Computed values

At the DFT (PBEsol) level, SrSnP (space group P4/nmm) shows an average volume per atom of 27.7 Å^3/atom.
According to WC, aluminum-site mercury in 2H-CuAlO2 (space group P63/mmc) (1 in 8) (remark: doubtful: the moment doesn't fit the electron count, so bands are partly filled on this k-mesh) has a total spin magnetic moment of the cell of 0.787 Bohr magnetons and a maximum local spin moment of 0.112 Bohr magnetons.